Simulation summary

* V2OH2F2 [C2/c]: r2SCAN avg. distance from F to its 2 NNs 2.068 angstrom, avg. distance from H to its 2 NNs 1.776 angstrom
* PbMgAsO4F [C2/c]: HSE06 avg. distance from F to its 2 NNs 1.921 angstrom